Simulation summary

Q: What does r²SCAN+rVV10 give for a C atom (in C3H7Cl2Si; bonded to 3 H and C) of the adsorbed product of the step O-H* + Si(nPr)Cl3 → O-Si(nPr)Cl2* + HCl on α-cristobalite SiO2(101) with 4.9 single silanols per nm² (coverage 0.61 per nm²) (remark: the product may have lower forms)?
A: The interatomic distance between bonded C and H atoms is 1.09 Å, the r(C-C) is 1.52 Å and the vertical position with respect to the top non-H surface atom prior to adsorption is 2.0 Å.